PET-OMat-S (machine-learned potential) run on ThSi2-type YSi2 (I41/amd), -3% uniaxial strain along [100] finished: min. optical phonon freq. at Γ (imag. as negative) = 86.57 cm-1